We ran MS1 on Ti2CSi (space group Pmn2_1) and found that its ΔE_f is -0.47 eV per atom.